Simulation summary

compound & symmetry & system & functional & remark & V/N [Å3/atom] \\
\hline
IrSi2 & Fm-3m & - & r²SCAN & - & 15.3 \\
Pb₃CdSe₄ & No. 123 & (100)-plane biaxial strain: -1% & MACE-MPA-0 (machine-learned potential) & - & 28.3 \\
C₃Te₂ & No. 64 & - & r2SCAN+D3(BJ) & doubtful & 25.9 \\
SmAgTe₂ & No. 166 & - & PBEsol & - & 28.4 \\
Cu₂HfSSe₂ & No. 12 & ε_[010] = +1.2%, uniaxial & HSE06 & - & 20.5 \\
Zr6B3N2 & C2/m & - & PBEsol & - & 14.4 \\
Zn₂CdTe₃ & No. 36 & - & r²SCAN & - & 30.6 \\
Co₆Ag & No. 12 & - & r²SCAN & - & 11.8 \\
K₂O₈IBr & No. 119 & - & PBEsol & - & 18.0 \\
TiSn3S4Te4 & C2 & -0.75% biaxial strain in the (100) plane & r²SCAN & - & 27.8 \\
Na₂LiCa₆N₃Te₃ & No. 12 & - & r²SCAN & - & 21.6 \\
CdZnTe2 & P-4m2 & +2% uniaxial strain along [110] & HSE06 & - & 32.2 \\
ordered HgS₀.₂₅Te₀.₇₅ & No. 215 & (001)-plane biaxial strain: -0.75% & PBEsol & - & 32.1 \\
A15 V₃Co & - & ε_[001] = -1%, uniaxial & HSE06 & - & 12.0 \\
TeAsCl & No. 156 & - & PBEsol+D3 & - & 25.2 \\
Nb₈Fe & No. 69 & at 2 GPa & PBEsol & - & 16.5 \\